Formula  Symmetry  Theory  Directional harmonic mean hole mass ⟨1/mh*⟩⁻¹ [mₑ]
Na4H4TeS3  P1, #1  LDA  0.998